DFT results

amorphous Al–Si–O–N (38.9 at.% Al, 4.8 at.% Si, 32.6 at.% O and 23.6 at.% N) by r2SCAN+rVV10 (remark: a learned potential made the glass; this method failed its lab check; its conductivities tend to be low) -> Allen-Feldman thermal conductivity at 300 K 1.49 W/(m K), thermal diffusivity at 300 K 0.632 mm²/s
amorphous Si–Zr–La–O (13.2 at.% Si, 12.5 at.% Zr, 9.1 at.% La and 65.2 at.% O) by r2SCAN+rVV10 (remark: a learned potential made the glass; this method failed its lab check; its conductivities tend to be low) -> Allen-Feldman thermal conductivity at 300 K 0.736 W/(m K), thermal diffusivity at 300 K 0.341 mm²/s
amorphous Si–La–O–N (24.4 at.% Si, 12.6 at.% La, 53.5 at.% O and 9.4 at.% N) by r2SCAN+rVV10 (remark: a learned potential made the glass; this method failed its lab check; its conductivities tend to be low) -> Allen-Feldman thermal conductivity at 300 K 0.686 W/(m K), thermal diffusivity at 300 K 0.347 mm²/s
amorphous Hf–Lu–O–N (24.6 at.% Hf, 16.4 at.% Lu, 29.5 at.% O and 29.5 at.% N) by r2SCAN+rVV10 (remark: a learned potential made the glass; this method failed its lab check; its conductivities tend to be low) -> Allen-Feldman thermal conductivity at 300 K 0.736 W/(m K), thermal diffusivity at 300 K 0.316 mm²/s
amorphous Zr–Hf–Ti–O (18 at.% Zr, 9 at.% Hf, 6.3 at.% Ti and 66.7 at.% O) by r2SCAN+rVV10 (remark: a learned potential made the glass; this method failed its lab check; its conductivities tend to be low) -> Allen-Feldman thermal conductivity at 300 K 0.966 W/(m K), thermal diffusivity at 300 K 0.379 mm²/s
amorphous Si82Y18 oxynitride with 39% N by r2SCAN+rVV10 (remark: a learned potential made the glass; this method failed its lab check; its conductivities tend to be low) -> Allen-Feldman thermal conductivity at 300 K 0.904 W/(m K), thermal diffusivity at 300 K 0.457 mm²/s
amorphous GeSe (atomic ratio Ge:Se = 35:65) by r2SCAN+rVV10 (remark: a learned potential made the glass; this method failed its lab check; its conductivities tend to be low) -> Allen-Feldman thermal conductivity at 300 K 0.157 W/(m K), thermal diffusivity at 300 K 0.122 mm²/s
amorphous GeSiTeSe (atomic ratio Ge:Si:Te:Se = 18:30:36:16) by r2SCAN+rVV10 (remark: a learned potential made the glass; this method failed its lab check; its conductivities tend to be low) -> Allen-Feldman thermal conductivity at 300 K 0.144 W/(m K), thermal diffusivity at 300 K 0.117 mm²/s